1. TiRh5 (Cmmm, no. 65): HISS min. optical phonon freq. at Γ (imag. as negative) 136.1 cm^-1
2. HfFeNiSi2 (I-4m2, no. 119), -2.4% strain applied along the [001] axis: HSE06 hybrid DFT min. optical phonon freq. at Γ (imag. as negative) 137.0 cm^-1
3. K2HgSnSe4 (I-42m, no. 121): PET-MAD-S 1.6 (machine-learned potential) min. optical phonon freq. at Γ (imag. as negative) 34.60 cm^-1
4. In5GaP6 (P-4m2): DFT (PBEsol) min. optical phonon freq. at Γ (imag. as negative) 47.91 cm^-1
5. Fr2MoOCl5 (I4mm, no. 107): HSE06 hybrid DFT min. optical phonon freq. at Γ (imag. as negative) 20.71 cm^-1
6. LaAlTe2 (Pm, no. 6), uniaxial [001] strain of -3.6%, laterally clamped: HSE06 hybrid DFT min. optical phonon freq. at Γ (imag. as negative) 78.36 cm^-1
7. BaSrCaB2O6 (Cm, no. 8): DFT (PBEsol) min. optical phonon freq. at Γ (imag. as negative) 86.92 cm^-1, mean clamped-ion dielectric constant 3.392, static refractive index n(0) averaged over directions 1.842
8. IrGaO4 (I4_1md, no. 109): DFT (PBEsol) min. optical phonon freq. at Γ (imag. as negative) 143.1 cm^-1
9. Na2Sn2O5 (C2/m, no. 12): r2SCAN meta-GGA min. optical phonon freq. at Γ (imag. as negative) -89.34 cm^-1, mean clamped-ion dielectric constant 3.154, static refractive index n(0) averaged over directions 1.776
10. InGaBAs3 (Cm, no. 8): r2SCAN meta-GGA min. optical phonon freq. at Γ (imag. as negative) 64.87 cm^-1
11. PdCu4Bi (F-43m, no. 216): r2SCAN meta-GGA min. optical phonon freq. at Γ (imag. as negative) 68.83 cm^-1
12. Co3Ag2Ni3 (P3m1, no. 156): EAM (force field) min. optical phonon freq. at Γ (imag. as negative) 35.65 cm^-1